Computed values

r2SCAN+rVV10 predicts that C15H9BrCl2O (P-1) has a CBM effective mass of 5.70 m₀.

r2SCAN gives Re2ThK2N6 (C2/m) a CBM effective mass of 0.81 m₀.

r2SCAN predicts that K2TiO2S (C2/c) has a CBM effective mass of 1.80 m₀.

r2SCAN+rVV10 gives KHg2SO3Cl3 (Cmc2_1) a CBM effective mass of 1.40 m₀.

r2SCAN+U gives V3NbMn2O12 (P1) a CBM effective mass of 6.40 m₀.

r2SCAN+rVV10 gives Na2Rb2TeSe (P4mm) a CBM effective mass of 0.26 m₀.

r2SCAN+rVV10 predicts that Na2HgGeBr6 (R3) has a CBM effective mass of 1.40 m₀.

r2SCAN predicts that Ca3InN3 (P63/m) has a CBM effective mass of 0.25 m₀.

r2SCAN predicts that MoNaRbO4 (P2_1/m) has a CBM effective mass of 5.40 m₀.

r2SCAN+rVV10 gives Rb6BrF5 (C2/m) a CBM effective mass of 0.46 m₀.

r2SCAN predicts that K2Cr2O7 (C2/c) has a CBM effective mass of 16.00 m₀.

r2SCAN predicts that Pt2CaSr7O12 (R32) has a CBM effective mass of 3.80 m₀.

r2SCAN gives Ba(SCN)Cl (P21/m) a CBM effective mass of 1.40 m₀.

r2SCAN+rVV10 gives SrPb4Se5 (Immm) a CBM effective mass of 0.35 m₀.

r2SCAN predicts that HfAgGe2O7 (C2) has a CBM effective mass of 9.10 m₀.

r2SCAN+rVV10 predicts that KRbTeSe4 (Cm) has a CBM effective mass of 0.48 m₀.

r2SCAN predicts that KBi3O4I2 (Amm2) has a CBM effective mass of 0.57 m₀.

r2SCAN+U gives SnFeSbO6 (P-31c) a CBM effective mass of 8.00 m₀.

r2SCAN+rVV10 predicts that C9H10AgNO3 (P2_1) has a CBM effective mass of 4.60 m₀.

r2SCAN gives TiAgO3 (P-1) a CBM effective mass of 2.50 m₀.

r2SCAN+rVV10 predicts that C16H20MnN8O6 (P-1) has a CBM effective mass of 3.70 m₀.

r2SCAN gives ScAuSrS3 (Pnma) a CBM effective mass of 0.62 m₀.

r2SCAN predicts that inverse perovskite SrLiH3 (Pm-3m) has a CBM effective mass of 0.42 m₀.

r2SCAN predicts that SnMgO3 (Pnma) has a CBM effective mass of 0.32 m₀.

r2SCAN predicts that TiP2O7 (Pa-3) has a CBM effective mass of 1.80 m₀.

r2SCAN+rVV10 gives TlCs2I5 (I4mm) a CBM effective mass of 0.32 m₀.

r2SCAN predicts that RaIr4S8 (C2/m) has a CBM effective mass of 1.80 m₀.

r2SCAN predicts that In5Bi3O12 (Ia-3d) has a CBM effective mass of 2.30 m₀.

r2SCAN+rVV10 predicts that ThRb2Br5Cl (I4mm) has a CBM effective mass of 19.00 m₀.

r2SCAN+U gives NiGdO2 (C2/m) a CBM effective mass of 3.50 m₀.

r2SCAN+rVV10 gives EuAl2Se2S2 (Cccm) a CBM effective mass of 0.62 m₀.

r2SCAN gives SnB2O3F2 (P31m) a CBM effective mass of 1.20 m₀.